Simulation summary

Crystal	Case	Theory	Theoretical direct band gap [eV]
CsGaS2-mC16	+0.5% uniaxial strain along [010]	HSE06@PBE	4.033